formula & system & theory & remark & SD of the (+3/+2) level above E$_{V}$ over sites [eV] & SD of the (+3/+1) level above E$_{V}$ over sites [eV] \\
\hline
a-La$_{18.18}$O$_{63.64}$Si$_{18.18}$ & interstitial Cu & hybrid DFT (HSE06) & this method failed its lab check; a learned potential made the glass; the carrier often lies away from the defect & 0.47 & 0.11 \\